DFT results

Lu₂CoRuGa₂(011) in Pmc2₁, orthorhombic by r²SCAN (remark: on the second side of (011), next to Co, Ga and Lu) -> r2SCAN N₂* dissociation barrier 1.01 eV, r2SCAN dissociative adsorption energy of N₂ (adjacent fragments) -1.96 eV